At the transition-state theory on optB88-vdW//r²SCAN+rVV10 level, butanethiol adsorbed on hydroxylated α-cristobalite SiO$_2$(101) (4.9 single silanols/nm²) (1.63 nm² cell, gas at 10 Pa) (remark: not checked against measurements) shows a log10 θ$_{mol}$,eq (fractional, non-reactive) at 250 °C of -6.2.
According to transition-state theory on r²SCAN+rVV10, MoOCl4 adsorbed on a full inhibitor layer of butylphosphonic acid (bound by BuPO3H2 + OH* → PC4H10O3* + H2O; 5.4 per nm²), less one molecule per cell, on a-Al$_2$O$_3$ with a surface OH coverage of 7.2 per nm² (1.11 nm² cell, gas at 10 Pa) (remark: not checked against measurements; one patch of a glass that a learned potential made; the reference layer relaxed to a lower form; the slab has a lower form; with estimated vibrations) has a log10 θ$_{mol}$,eq (fractional, non-reactive) at 400 °C of -6.1.
At the transition-state theory on HSE06-D3(BJ)//r²SCAN+rVV10 level, tricarbonyl(cycloheptatriene)molybdenum adsorbed on a full inhibitor layer of acetic acid (bound by AcOH + NH2* → C2H3O2* + NH3; 4.3 per nm²), less one molecule per cell, on amorphous Si3N4 with 4.3 NH2 and 4.3 NH per nm² (1.16 nm² cell, gas at 10 Pa) (remark: not checked against measurements; one patch of a glass that a learned potential made; the slab has a lower form; with estimated vibrations) shows a log10 θ$_{mol}$,eq (fractional, non-reactive) at 250 °C of -6.3.
At the transition-state theory on optB88-vdW//r²SCAN+rVV10 level, MoCl5 adsorbed on a full inhibitor layer of (dimethylamino)trimethylsilane (bound by SiMe3(NMe2) → SiC5H14N* + ½ H2; 1.9 per nm²) on clean Ru(0001) (1.57 nm² cell, gas at 10 Pa) (remark: not checked against measurements; the inhibitors move aside, over an unknown barrier; with estimated vibrations) shows a log10 θ$_{mol}$,eq (fractional, non-reactive) at 400 °C of 0.0.